Simulation summary

the association complex formed by ScCl3 and BBr3 in the gas phase before they exchange ligands to yield ScBrCl2 and BBr2Cl (multiplicity: singlet) was studied in ωB97X-D3(BJ), where its length of the Sc–Cl bond that is cleaved in the reaction equals 2.30 angstrom, its scandium-chlorine bond order from Mayer analysis for the bond that the reaction breaks equals 1.00, its length of the B–Br bond that is cleaved in the reaction equals 1.96 angstrom, its boron-bromine bond order from Mayer analysis for the bond that the reaction breaks equals 1.08, its Sc–Br distance (bond formed in the reaction) equals 2.73 angstrom and its Mayer bond order of the Sc–Br bond formed in the reaction equals 0.42.
Within ωB97X-D3(BJ), the gas-phase protolysis Sc(Me-amd)Cp2 + HCl → Sc(Me-amd)CpCl + CpH (Me-amd: N,N'-dimethylacetamidinate) is found to have a length of the newly formed Sc–Cl bond in the first product of 2.34 angstrom, a Sc–Cl Mayer bond order in the first product (new bond) of 0.99, a first product's Hirshfeld charge on scandium of 0.47 e, a new H–C bond length in the second product of 1.11 angstrom and a Mayer bond order (MBO) of the newly formed H–C bond in the second product of 0.92.